{"compound": "Sc2MoN4", "space_group": "P21212", "method": "r²SCAN", "computed bandgap energy [eV]": 1.79}
{"compound": "palladium gallium oxide PdGa2O5", "space_group": "C2/c, No. 15", "method": "r²SCAN", "computed bandgap energy [eV]": 1.09}
{"compound": "zinc molybdenum technetium nitride Zn2MoTc2N6", "space_group": "Cm, No. 8", "method": "HSE", "computed bandgap energy [eV]": 0.67}
{"compound": "barium yttrium telluride BaY2Te4", "space_group": "Pnma, No. 62", "system": "start: r²SCAN", "method": "GW (G0W0 from r2SCAN)", "computed bandgap energy [eV]": 1.97}